According to r²SCAN+D3(BJ), CuInSeS (Cc) has an E$_{f}$ of -0.6 eV per atom. According to mBEEF, HfNbMn$_{2}$ (Fm$\bar{3}$m) (remark: doubtful: it includes the strain energy of another functional's geometry) has an E$_{f}$ of -0.1 eV per atom. According to DFT (PBEsol), InAu$_{2}$Sb (P4/mmm) has an E$_{f}$ of -0.1 eV per atom. According to DFT (PBEsol), Ru$_{2}$CuAl$_{3}$ (Cmmm) has an E$_{f}$ of -0.6 eV per atom. According to HSE06+D3(BJ), ZrMo$_{2}$Se$_{4}$Te$_{2}$ (Cm) (remark: doubtful: it includes the strain energy of another functional's geometry) has an E$_{f}$ of -0.7 eV per atom. At the rev-vdW-DF2 level, GaS (gallium(II) sulfide) (C2/m) shows an E$_{f}$ of -0.7 eV per atom. When GaS (P63/mmc) is measured, the formation enthalpy is -194.1 kJ/mol (298 K). At the r²SCAN+D3(BJ) level, an ultrathin sheet of Nb$_{3}$S$_{4}$ (P$\bar{3}$m1) (1-layer slab) shows an E$_{f}$ of -1.3 eV per atom. At the DFT (PBEsol) level, In2BiSb3 (P-6m2) shows an E$_{f}$ of 0.1 eV per atom. At the r²SCAN+SOC level, TiTaSn (I4/mmm) (remark: doubtful: it includes the strain energy of another functional's geometry) shows an E$_{f}$ of -0.2 eV per atom. At the DFT (PBEsol) level, Zn$_{2}$SSe (Pmc2$_{1}$) shows an E$_{f}$ of -0.7 eV per atom. According to DFT (PBEsol), NbNiB$_{2}$ (Pnma) has an E$_{f}$ of -0.7 eV per atom. According to SevenNet-0 (machine-learned potential), V$_{5}$MnFe$_{4}$ (P4/mmm) has an E$_{f}$ of -0.2 eV per atom. At the hybrid DFT (HSE06) level, Ta2RuCo2Ni3 (Amm2) shows an E$_{f}$ of -0.3 eV per atom. According to DFT (PBEsol), ScTe (scandium monotelluride) (P4/nmm) has an E$_{f}$ of -1.2 eV per atom. According to revTPSS, CdPb4SSeTe3 (No. 8) (remark: doubtful: it includes the strain energy of another functional's geometry) has an E$_{f}$ of -0.4 eV per atom. According to DFT (r2SCAN), In$_{4}$SbAs$_{3}$Sn$_{4}$S$_{4}$ (R3m) has an E$_{f}$ of -0.3 eV per atom. At the rev-vdW-DF2 level, YbCuBi (P63mc) (remark: doubtful: it includes the strain energy of another functional's geometry) shows an E$_{f}$ of -0.6 eV per atom. According to PET-OMat-S (machine-learned potential), an ultrathin sheet of GeP (germanium phosphide) (R$\bar{3}$m) (1-layer slab) (remark: doubtful: it includes the strain energy of another functional's geometry) has an E$_{f}$ of 0.0 eV per atom. At the DFT (PBEsol) level, Sc$_{3}$NiGa$_{3}$Ge$_{2}$ (P$\bar{6}$2m) shows an E$_{f}$ of -0.7 eV per atom. At the DFT (PBEsol) level, Mn$_{3}$Cr$_{7}$FeSi$_{5}$ (R3m) (remark: doubtful) shows an E$_{f}$ of -0.2 eV per atom. At the hybrid DFT (HSE06) level, CsBH$_{4}$ (cesium borohydride) (F$\bar{4}$3m) shows an E$_{f}$ of -0.4 eV per atom. When CsBH4 (Fm-3m) is measured, the formation enthalpy is -264 kJ/mol (298 K). At the DFT (PBEsol) level, CaPdCuZn (R3m) shows an E$_{f}$ of -0.4 eV per atom. At the PET-MAD-S 1.6 (machine-learned potential) level, Cs$_{6}$RbKAu$_{4}$P$_{4}$ (Cm) shows an E$_{f}$ of -0.6 eV per atom. At the DFT (r2SCAN) level, BaPbTiSnO$_{6}$ (Pmmm) shows an E$_{f}$ of -2.5 eV per atom. At the hybrid DFT (HSE06) level, WPt$_{3}$Cu$_{2}$ (P4/mmm) (remark: doubtful: it includes the strain energy of another functional's geometry) shows an E$_{f}$ of -0.3 eV per atom. According to DFT (PBEsol), CsReCl$_{6}$ (R$\bar{3}$) has an E$_{f}$ of -1.1 eV per atom. According to DFT (PBEsol), LaYBi (I4/mmm) has an E$_{f}$ of -0.7 eV per atom. According to DFT (LDA), Mg$_{4}$PtPdGe$_{2}$ (P$\bar{6}$m2) (remark: doubtful: it includes the strain energy of another functional's geometry) has an E$_{f}$ of -0.5 eV per atom. At the DFT (PBEsol) level, Y$_{5}$PdIn$_{4}$ (P4/mmm) shows an E$_{f}$ of -0.6 eV per atom. At the hybrid DFT (HSE06) level, CoPd$_{2}$PtNi$_{8}$B$_{4}$ (Cm) (remark: doubtful: it includes the strain energy of another functional's geometry) shows an E$_{f}$ of -0.2 eV per atom. At the AM05 level, Nb$_{2}$MoSi$_{2}$ (P4/mbm) shows an E$_{f}$ of -0.7 eV per atom. According to PET-OMat-S (machine-learned potential), InGa5Al4P6Sb4 (Cm) has an E$_{f}$ of -0.3 eV per atom.